Formula  Symmetry  Case  Functional  Minimum optical phonon frequency ω_min at the Γ point (imaginary modes negative) [cm-1]
trigonal YScInN₃  No. 156  -  DFT-r2SCAN  69.29
CdFeO2  P4/mmm  -  rev-vdW-DF2  98.22
tetragonal LaSi₂  No. 139  -  DFT-r2SCAN  177.5
wurtzite GaN  No. 186  biaxial ε_∥ = +0.75%, (0001) plane  GFN1-xTB (tight binding)  96.56
trigonal SnGeSi₂S₈  No. 143  -  MACE-MPA-0 (machine-learned potential)  -154.9
WMoTe4  P-6m2  -  DFT (LDA)  27.75
cubic RbGeBr₃  No. 221  under 2 GPa pressure  DFT (LDA)  42.07
Al3In  I4/mmm  +2% biaxial strain in the (001) plane, other dimensions held  PET-OMat-S (machine-learned potential)  108.7
InScO3  R-3  -  MACE-MPA-0 (machine-learned potential)  134.1
cubic SnSi₇  No. 215  biaxial ε_∥ = +0.5%, (001) plane  DFT-PBE  97.50
trigonal BaSi2  P-3m1  -4.5% biaxial strain in the (0001) plane  PW91  136.2
orthorhombic WMo  No. 65  +1% axial strain in the [001] direction  EAM (force field)  145.4
tetragonal WMoO₆  No. 85  -  SevenNet-l3i5 (machine-learned potential)  -86.89
SMoO6  P21/m  -  SevenNet-l3i5 (machine-learned potential)  -649.6
trigonal Pb₂SnTi₃O₉  No. 164  -  DFT-PBEsol  -169.0
trigonal CaZn₂P₂  No. 164  biaxial ε_∥ = +3%, (101̄0) plane  MACE-MPA-0+D3(BJ) (machine-learned potential)  85.61